According to DFT (PBEsol), the point defect V_{Sr}[0] (site 2 of 2) in trigonal Fe2 Hf1 O9 Sr3 (P-3m1) (45-atom cell, from the pure elements) has an energy of formation of 6.97 eV.
According to PET-MAD-S 1.6 (machine-learned potential), a neutral Zr-on-Bi antisite in Sc2Zr2BiAs (I4mm) (30-atom cell, from the pure elements) has an energy of formation of 3.24 eV.
At the TM level, the point defect V_{Pt}[0] (site 2 of 7) in orthorhombic Co3 Pt13 (Amm2) (32-atom cell, Co-rich) (remark: doubtful: it includes the strain energy of another functional's geometry) shows an energy of formation of 1.49 eV.
At the DFT (PBEsol) level, the point defect In_{Ga}[0] in tetragonal Ga1 In1 Mg1 Te4 (I-4) (35-atom cell, from the pure elements) shows an energy of formation of 0.06 eV.
According to vdW-DF-cx, the point defect Al_{i}[0] in orthorhombic Al1 Mg1 Pt1 (Pnma) (24-atom cell, from the pure elements) (remark: doubtful: it includes the strain energy of another functional's geometry) has an energy of formation of 2.16 eV.
According to r²SCAN+SOC, the point defect V_{In}[0] in tetragonal In1 Nb1 Ta1 (I4mm) (27-atom cell, from the pure elements) (remark: doubtful: it includes the strain energy of another functional's geometry) has an energy of formation of 3.34 eV.
At the AM05 level, the point defect Si_{C}[0] (next to 3 Si and 1 Ti) in tetragonal C5 Si4 Ti1 (I-4) (40-atom cell, from the pure elements) (remark: doubtful: it includes the strain energy of another functional's geometry) shows an energy of formation of 2.93 eV.
At the DFT (r2SCAN) level, the point defect Cr_{Ti}[0] in tetragonal Cr1 Hf2 N4 Ti1 (I-4m2) (32-atom cell, from the pure elements) (remark: doubtful) shows an energy of formation of 2.23 eV.
According to PET-OMat-S (machine-learned potential), the point defect V_{Fe}[0] in tetragonal Fe1 Mn2 Si1 (I4/mmm) (32-atom cell, from the pure elements) has an energy of formation of 1.17 eV.
At the hybrid DFT (HSE06) level, the point defect V_{O}[0] (site 3 of 3) in monoclinic Mn4 O8 Sn1 (C2/m) (26-atom cell, from the pure elements) (remark: not the ground state; doubtful: it includes the strain energy of another functional's geometry) shows an energy of formation of 3.53 eV.
At the DFT (PBEsol) level, the point defect V_{B}[0] in orthorhombic B1 Pd4 Pt2 (Fddd) (28-atom cell, from the pure elements) shows an energy of formation of 1.42 eV.
According to hybrid DFT (HSE06), a neutral Te-on-Zn antisite in BeCdZnTe3 (P3m1) (24-atom cell, from the pure elements) has an energy of formation of 3.11 eV.
According to r²SCAN+SOC, the point defect V_{Zn}[0] (next to 8 Au and 4 Zn) in tetragonal Au2 Nb1 Zn3 (P4/mmm) (24-atom cell, from the pure elements) has an energy of formation of 0.61 eV.
At the DFT (PBEsol) level, a neutral Zr-on-Ta antisite in Zr2TaRh (P4/mmm) (32-atom cell, from the pure elements) shows an energy of formation of -0.04 eV.
At the PET-MAD-S 1.6 (machine-learned potential) level, a neutral Cu-on-Au antisite (10-fold site) in CaAu10Cu2 (P-1) (26-atom cell, from the pure elements) shows an energy of formation of -0.09 eV.
At the mBEEF level, the point defect V_{Sc}[0] in rhombohedral As1 Sc1 Se1 Y1 (R3m) (28-atom cell, from the pure elements) (remark: doubtful: it includes the strain energy of another functional's geometry) shows an energy of formation of 2.50 eV.